DFT results

Within transition-state theory on optB88-vdW//r2SCAN+rVV10 (no better than guessing on published processes), the initial uptake of MoCl5 after the inhibitor (dimethylamino)trimethylsilane (100 Pa; a layer with a one-molecule gap in each cell wherever it stays) on clean Mo(110) vs. β-Si3N4(0001) bearing 6.0 OH/nm² and 6.0 NH/nm² (precursor at 10 Pa) (remark: r2SCAN+rVV10 missed its lab check on sticking probabilities; first steps on ideal surfaces, not a film's selectivity; the slab has a lower form; this approach missed its lab check on selectivity; uptake on Mo(110) may be too high; uptake on hydroxylated Si3N4 is rough) is found to have a decimal log of the ratio of uptake rates on Mo(110) and on OH-terminated Si3N4 at 250 °C of 0.7, a decimal log of the ratio of uptake rates on Mo(110) and on OH-terminated Si3N4 at 400 °C of 1.5 and a decimal log of the ratio of uptake rates on Mo(110) and on OH-terminated Si3N4 at 550 °C of 2.0.